We ran PBEsol on Pb2SbVO6 (Pmm2, No. 25) (uniaxially strained by -1% along [010]) and found that its magnetic moment is 0.12 μB/atom.